DFT results

a bilayer of WSSe (S-W-Se from the bottom) on WSSe (Se-W-S from the bottom) in AbA AbA stacking, under a vertical pressure of 1 GPa, sites lettered from the bottom, anions in capitals by r2SCAN+rVV10 (remark: not checked against measurements) → stacking energy (enthalpy) relative to AbA BcB 105.52 meV per unit cell, interlayer distance between facing atomic planes 3.562 Å